Computed values

Mo on As's site in monoclinic As2Se3 (space group P21/c) (on the 4e site with 3 Se neighbours at a mean 2.43 Å) was studied in r2SCAN+rVV10, where its shortest Mo–Se bond length, q = +2 equals 2.29 Å, its molybdenum displacement from the lattice site in the +2 charge state equals 0.80 Å, its shortest Mo–Se bond length, q = +1 equals 2.39 Å, its molybdenum displacement from the lattice site in the +1 charge state equals 0.48 Å, its shortest Mo–Se bond length, q = 0 equals 2.47 Å and its molybdenum displacement from the lattice site in the 0 charge state equals 0.50 Å.
Within r2SCAN+rVV10, Mo on Ge's site in cristobalite-like GeSe2 (space group I-42d) is found to have a shortest Mo–Se bond length, q = +2 of 2.34 Å, a molybdenum displacement from the lattice site in the +2 charge state of 0.03 Å, a shortest Mo–Se bond length, q = +1 of 2.37 Å, a molybdenum displacement from the lattice site in the +1 charge state of 0.02 Å, a shortest Mo–Se bond length, q = -1 of 2.40 Å and a molybdenum displacement from the lattice site in the -1 charge state of 0.01 Å.
Within HSE06, substitutional Mo on the W site with an adjacent H adatom in freestanding single-layer 2H-WSe$_2$ (remark: the same atoms are lower as another defect; such sites, shapes and spins missed their lab check) is found to have a nearest-neighbor Mo–Se distance in charge state 0 of 2.50 Å, a q$_{Bader}$(Mo), charge state 0 of 0.99 e, a nearest-neighbor H–Se distance in charge state 0 of 1.53 Å, a Δz of H above the outermost atomic plane (q = 0) of 1.14 Å, a q$_{Bader}$(H), charge state 0 of -0.08 e and a M$_{tot}$ (spin only, q = -1) of 0.0 μB.
Within r2SCAN+rVV10, interstitial Mo in alpha-GeSe (space group Pnma) (remark: this charge state isn't settled) is found to have a shortest Mo–Se bond length, q = +3 of 2.53 Å, a shortest Mo–Ge bond length, q = +1 of 2.50 Å, a shortest Mo–Ge bond length, q = 0 of 2.54 Å, a shortest Mo–Se bond length, q = -3 of 2.51 Å and a shortest Mo–Ge bond length, q = -4 of 2.50 Å.
Within DD-RSH-CAM, the Mo$_{\mathrm{i}}$ defect in orthorhombic GeAsSe (space group Pnna) (remark: this charge state isn't settled) is found to have a shortest Mo–Se bond length, q = +3 of 2.57 Å, a shortest Mo–Ge bond length, q = +2 of 2.59 Å, a shortest Mo–Ge bond length, q = +1 of 2.45 Å, a shortest Mo–Ge bond length, q = 0 of 2.47 Å, a shortest Mo–Ge bond length, q = -1 of 2.44 Å and a shortest Mo–Ge bond length, q = -2 of 2.49 Å.
Mo on Cd's site in wurtzite CdSe (space group P63mc) was studied in HSE06, where its shortest Mo–Se bond length, q = +2 equals 2.43 Å, its molybdenum displacement from the lattice site in the +2 charge state equals 0.02 Å, its shortest Mo–Se bond length, q = 0 equals 2.59 Å and its molybdenum displacement from the lattice site in the 0 charge state equals 0.07 Å.